compound  space group  system  functional  remark  result
the first transition state in the aqueous cleavage of the Si-C bond of Si(OH)3-CH3 (a cluster model of a low-k organosilicate) by acid hydrolysis with H3O⁺  -  4 further explicit waters, etchant at 1 mol/L, dissociative path; at this point: Si-C breaks and H transfer  ωB97M-V/SMD//B3LYP-D4  a structure keeps a stray imaginary mode  WBI of the Si–C bond to the leaving group 0.44; net atomic charge of the silicon centre from intrinsic atomic orbitals 1.92 e; intrinsic atomic orbital (IAO) charge of the departing carbon -0.93 e
clean ruthenium (0001) surface  -  ordered monolayer of the phosphonic acid C6H2F5O3P (R-PO(OH)2 → RPO3H* + ½ H2, R = pentafluorophenyl), 3.17 molecules per nm², 2 per cell  BEEF-vdW on rev-vdW-DF2 geometries  not checked against measurements  energy of reaction per attached molecule starting from the unfunctionalised substrate and the gas (negative if downhill) -1.86 eV; substrate work function before coating 5.23 eV
clean (-111) face of HfO<sub>2</sub> in the monoclinic phase  -  surface Hf atom (bonded to 6 O, and to N of the adsorbate; 0.8 Å below the adsorbate-free surface's top heavy atom) beside the adsorbed product of the step SiH2(NEt2)2 → SiH2(NEt2)* + NEt2*, coverage 0.76 per nm²  PBEsol ΔSCF on r2SCAN+rVV10 geometries  its lab check passed, but had no case like this; the product may have lower forms; less sure for a transition metal in a compound  Hf 4f7/2 binding energy shift relative to the substrate peak -0.34 eV
reaction Al(CH3CH(CH2)CH3)(EtCp)* → Al(EtCp)* + CH3CH(CH2)CH3* on Al-terminated RuAl(100)  -  -  RPBE//rev-vdW-DF2  this method puts whole depositions too far uphill  ΔE<sub>r</sub> (each adsorbed species calculated separately) -0.06 eV
cubic ordered In<sub>0.25</sub>Al<sub>0.75</sub>P  #215  Ge<sub>Al</sub>, an ordered alloy, with the pure elements as reservoirs  rev-vdW-DF2 with HSE06 band edges  not checked against measurements  formation energy with the Fermi level at midgap 1.50 eV; thermodynamically stable charge state at E<sub>F</sub> = E<sub>VBM</sub> + E<sub>g</sub>/2 1 e
bare rutile TiO<sub>2</sub>(110)  -  ordered monolayer of the phosphonic acid C11H25O4P (R-PO(OH)2 → RPO3H* + H*, R = 11-hydroxyundecyl, H* on a surface anion)  optB88-vdW on rev-vdW-DF2 geometries  not checked against measurements; sensitive to the slab's thickness; a small difference, which magnifies errors; at one density or more, not every molecule is bonded to the surface; at one density or more, protons moved, so the layer isn't quite the equation's product  reaction energy ΔE<sub>r</sub> per molecule inserted into the monolayer (from 3.49 to 5.23 molecules/nm², negative if downhill) -2.4 eV
Ir(cyclo[C(CH<sub>2</sub>)CHCHCHCH])(chd)* → Ir(chd)* + cyclo[C(CH<sub>2</sub>)CHCHCHCH]* on Ir(100)  -  chd: 1,3-cyclohexadiene  harmonic transition-state theory on r2SCAN+rVV10//rev-vdW-DF2  the same calculation in rev-vdW-DF2 missed its lab check on barriers; an adsorbate's ring lies on the surface, and has nearly left its metal; the barrier may be far too high, as the path may not begin at the reactant's lowest pose  log10 k<sub>f</sub>(200 °C) in s⁻¹ -0.5; log10 k<sub>f</sub>(300 °C) in s⁻¹ 1.7; log10 k<sub>f</sub>(400 °C) in s⁻¹ 3.3
Hf<sub>0.5</sub>Zr<sub>0.5</sub>O<sub>2</sub> in the tetragonal P42/nmc phase with Se at an anion-site fraction of 1.56%  -  stress-free, one quasi-random Hf16Zr16O63Se cell  HSE06 on r2SCAN+rVV10 geometries  not checked against measurements; the tetragonal cell is distorted, and is tetragonal only on average  calculated VBM–CBM gap (counting any defect levels) 4.62 eV
a-MgAl<sub>2</sub>O<sub>4</sub>  -  reaction Mg-O + HF → Mg-F + H-O of one molecule with one Mg-O bond, at one 1.96 Å bond picked for a low transition state, with the attacked Mg bonded to 5 O, and the leaving O to 2 Al and 1 Mg at angles of 109° and 133° to the bond  r2SCAN+rVV10  barely checked against measurements; a learned potential made the glass; other bonds change too; probably about 0.2 eV too low, to judge by coupled cluster on molecules; the search is unsure in glasses with a metal; includes the molecule's move from another atom, where it may react more easily; the attacked bond doesn't fully break  reaction barrier measured from the molecule's most stable state beside the bond 0.25 eV
bare Co(0001) surface  -  surface Co atom (bonded to 9 Co, and to O of the adsorbate; 0.1 Å above the adsorbate-free surface's top heavy atom; one of 4 alike) beside the adsorbed product of the step O2 → O* + O* (O2 dissociates at its O-O bond), coverage 1.19 per nm²  RPBE ΔSCF on r2SCAN+rVV10 geometries  the product may have lower forms; about the mean of a spin-split line  Co 2p3/2 binding energy shift relative to the substrate peak 0.04 eV
step Al(CH<sub>3</sub>)<sub>2</sub>Cl* → Al(CH<sub>3</sub>)Cl* + CH<sub>3</sub>* on the θ phase of CuAl<sub>2</sub>, (101) facet, Al/Cu-terminated  -  -  optB88-vdW//rev-vdW-DF2  this method puts whole depositions too far uphill  ΔE<sub>r</sub> (each adsorbed species calculated separately) 0.07 eV
pre-reaction complex of the gas-phase protolysis TaF<sub>5</sub> + CH<sub>3</sub>CH<sub>2</sub>OH → Ta(CH<sub>3</sub>CH<sub>2</sub>O)F<sub>4</sub> + HF  -  singlet  ωB97M-V//ωB97X-D3(BJ)  not checked against measurements  enthalpy relative to the separated reactants at 298 K -113.0 kJ/mol